Calculated properties

formula, symmetry, theory, remark, electron effective mass [m_e]
CdSiS3, "R-3, #148", r²SCAN+D3(BJ)-ATM, -, 0.56
CdHgZnSe3, "Cc, #9", vdW-DF-C09, doubtful: the gap is so narrow that the bands may be inverted, 0.03
Y2W2Se9, "P-1, #2", r²SCAN, -, 1.14
Cs4Na4PoTe3, I4mm, r²SCAN, -, 0.24
MgAl2Se4, "I-4, #82", HSE, -, 0.24
LaLuNb2O8, "I-4, #82", r²SCAN, doubtful, 2.40
Li2BaSnO4, "I-42m, #121", r²SCAN, -, 0.47
Cs2NaTaSe4, I-42m, SCAN, -, 0.77
KCd2InTeSe3, Cm, r²SCAN, -, 0.15
CaYAuTe3, "Cmcm, #63", GGA-PBEsol, -, 0.42
AlInGaBAs4, Pm, r²SCAN+rVV10, -, 0.21
LiAgB2Te4, I-4, GGA-PBEsol, -, 0.75